Compound, Symmetry, Theory, Bulk elastic modulus [GPa], experiment
V2O5, P-1, rVV10, 66, V2O5 (Pmmn): bulk modulus 50 GPa
Mg2Lu3In, Cmmm, MACE-MPA-0 (machine-learned potential), 51, -
Co2IrSi2, P3m1, PET-OMat-S (machine-learned potential), 172, -
ZrSn2Se6, P-3m1, r2SCAN+D3(BJ), 33, -
KBiSSe, Cm, PET-OMAD-S+D3(BJ) (machine-learned potential), 42, -
Sr4SbAsBr2, I-4m2, PET-OMat-S (machine-learned potential), 24, -
CoPtRh3Al3, P4mm, MACE-MPA-0 (machine-learned potential), 203, -
Mg2Y3, P4/mmm, MEAM (force field), 45, -
TaMn2Ga, P4/mmm, PBEsol, 214, -
FePdAl2, P4/mmm, SevenNet-0 (machine-learned potential), 156, -
Mg3Hg3Se2Te4, P3m1, r²SCAN, 41, -
Zr8Ru3Pd, P4/mmm, PET-OMat-S (machine-learned potential), 128, -
Pb5S2SeTe2, C2/m, PET-OMat-S (machine-learned potential), 44, -
CaInF6, Fm-3m, PET-MAD-S 1.6 (machine-learned potential), 56, -
CuTa2Sb3, P-4m2, optB88-vdW, 125, -
Co2PdNi2, C2/m, EAM (force field), 163, -